{"formula": "diamond cubic Si", "case": "Bi_{Si}–H_{i} complex, charge 0", "xc": "r²SCAN", "remark": "such values missed their lab check; one k-point can split like atoms by about 0.3 eV; the frozen core may make Si's shifts 10 to 20% too large", "Si 2p E_B(defective) − E_B(pristine) in the initial-state picture for an atom 0.7 Å from the defect centre [eV]": -0.15, "Si 2p binding-energy shift from the defect-free crystal in the initial-state approximation (average of 3 atoms 2.4 Å from the defect center) [eV]": -0.12, "Si 2p binding-energy shift from the defect-free crystal in the initial-state approximation (average of 3 atoms 3.8 Å from the defect center) [eV]": -0.07, "Si 2p binding-energy shift from the defect-free crystal in the initial-state approximation (average of 3 atoms 4.1 Å from the defect center) [eV]": 0.11, "Si 2p binding-energy shift from the defect-free crystal in the initial-state approximation (average of 3 atoms 4.4 Å from the defect center) [eV]": -0.02, "Si 2p E_B(defective) − E_B(pristine) in the initial-state picture for an atom 4.6 Å from the defect centre [eV]": 0.03}